1. CuNa$_{5}$O$_{2}$Te (space group P4/mmm): r2SCAN mean lattice thermal conductivity at 300 K 2.667 W/(m K), lattice thermal conductivity across the c axis at 300 K 2.953 W/(m K), lattice thermal conductivity along the c axis at 300 K 2.095 W/(m K), mean lattice thermal conductivity at 300 K with a single isotope of each element 2.682 W/(m K)
2. ZrHfLa$_{2}$Ge$_{2}$ (space group Immm): PBEsol lowest optical phonon at the zone centre (negative if imaginary) 66.95 cm⁻¹
3. Zr6ZnAg (space group Pm-3): PBEsol Poisson's ratio (Hill average) 0.301, longitudinal speed of sound in a polycrystal 4.844 km/s, transverse speed of sound in a polycrystal 2.587 km/s, elastic Debye temperature 315.8 K
4. AlB$_{2}$N$_{3}$ (space group P$\bar{4}$m2), pressurized to 4.5 GPa: HSE06 volume 7.1 Å³/atom
5. IrPdCuAl (space group F-43m): PBEsol (remark: without LO-TO splitting) top optical phonon 299 cm-1
6. Cu$_{2}$SbTe (space group P$\bar{6}$m2): r2SCAN (remark: doubtful) mean Fermi velocity 8.268 10⁵ m/s
7. Mo$_{3}$Ti$_{3}$Ge$_{2}$Si (space group P$\bar{6}$2m), uniaxial strain ∥ [0001]: -1%: PBEsol density of states within about 0.2 eV of the Fermi level 0.795 states/eV per atom, energy relative to the unstrained cell 0.972 meV/atom, uniaxial stress, positive in tension -2.170 GPa
8. Sr2ScRuO6 (space group Fm-3m), on the lattice of Ba2ScRuO6: HSEsol (remark: without LO-TO splitting) top optical phonon 808 cm-1
9. Rh6Cu3SnSi2 (space group Immm): PET-OMat-S (machine-learned potential) bulk modulus 202 GPa
10. SrPdPt2O6 (space group Cmmm): SOGGA (remark: without LO-TO splitting) top optical phonon 674 cm-1
11. FeCoScGe$_{2}$ (space group I$\bar{4}$m2), ε$_{biax}$ = -2.25% in the (001) plane: PBEsol volume 14.1 Å³/atom
12. AlGa$_{5}$N$_{2}$P$_{4}$ (space group P3m1), ε$_{biax}$ = -1.6% in the (11$\bar{2}$0) plane: r2SCAN lattice constant a 3.616 Å, lattice constant c 17.63 Å, density 4.329 g/cm³, mean distance to the nearest neighbour 2.143 Å, shortest distance from P to its first shell of neighbours 2.268 Å, longest distance from P to its first shell of neighbours 2.330 Å
13. Ga$_{2}$Ir$_{2}$YMg (space group P$\bar{3}$m1): HSE06 volume 17.5 Å³/atom
14. Pt$_{2}$Mo (space group Immm), uniaxial strain ∥ [100]: -1.5%: LDA density of states within about 0.2 eV of the Fermi level 0.629 states/eV per atom, mean Fermi velocity 5.209 10⁵ m/s, energy relative to the unstrained cell 4.354 meV/atom, uniaxial stress, positive in tension -6.691 GPa
15. Ta$_{2}$NaCsO$_{6}$ (space group Fm$\bar{3}$m): MACE-MPA-0+D3(BJ) (machine-learned potential) volume 13.3 Å³/atom
16. RbCs$_{2}$SbF$_{6}$ (space group R3): PET-MAD-S 1.6 (machine-learned potential) elastic constant C44 6.94 GPa, highest zone-centre vibration of the computed cell 452.0 cm⁻¹, energy of mixing from Rb3SbF6 and Cs3SbF6 in the R3 structure -7.390 meV/atom, Poisson's ratio (Hill average) 0.387, longitudinal speed of sound in a polycrystal 2.810 km/s, transverse speed of sound in a polycrystal 1.206 km/s